Simulation summary

Within DFT (PBEsol), TiYLa₂O₆ [P3m1] is found to have an E_form of -3.26 eV per atom. MgCd2PAs [P3m1] was studied in PBE+D3(BJ), where its minimum optical phonon frequency ω_min at the Γ point (imaginary modes negative) equals 82.40 cm⁻¹.